| formula | case | functional | remark | result |
|---|---|---|---|---|
| CO$_{2}$ on the bare tungsten (110) surface | molecularly adsorbed at 0.88 per nm² | r²SCAN+rVV10 | at best metastable, as a reacted form is lower in r2SCAN+rVV10 | deformation energy of the surface 0.41 eV; deformation energy of the adsorbate 4.59 eV; interaction energy of the deformed adsorbate and surface -6.86 eV; nonlocal dispersion term of the adsorption energy -0.29 eV; zero-point energy change on adsorption -0.02 eV; highest harmonic wavenumber of the adsorbate 1239 cm-1 |
| elementary step TiHI3* → TiI3* + H* on the Al-terminated (110) surface of γ-TiAl | - | rev-vdW-DF2 | this method puts whole depositions too far uphill | reaction energy (each species adsorbed separately) -0.09 eV |